Simulation summary

B4 ZnO, (10$\bar{1}$0)-oriented surface, 5.6 Å thick film | PBE+D3(BJ) (remark: doubtful: it includes the strain energy of another functional's geometry) | E$_{surf}$: 1.12 J m⁻²
BeGeAs$_2$ (#160) | optB88-vdW | mean density of states in a window of roughly ±0.2 eV centred on E$_F$: 0.058 states/eV per atom
MnS2 (Pa-3) | r2SCAN | mean density of states in a window of roughly ±0.4 eV centred on E$_F$: 0.314 states/eV per atom | spin polarisation of the electronic states near the Fermi level: -96.14 % | highest spin magnetic moment among all atomic sites: 1.178 Bohr magnetons [expt.: MnS2 (pyrite, Pa-3): ordered moment 5 μB (for Mn)]
CuCrTe$_2$ (#115), ultrathin sheet, thickness of 3 layers | rev-vdW-DF2 | net magnetic moment μ: 0.75 μ_B/atom